1. LaYAsS [R3m, No. 160]: r²SCAN+rVV10 nearest neighbours (Y–S) 2.85 Å, nearest neighbours (Y–As) 2.87 Å, nearest neighbours (La–S) 2.99 Å